Computed values

| crystal | space group | functional | magnetic moment per atom [μB per atom] |
|---|---|---|---|
| tetragonal Sc$_2$AgGe$_2$ | P4/mbm, No. 127 | r2SCAN | 0.00 |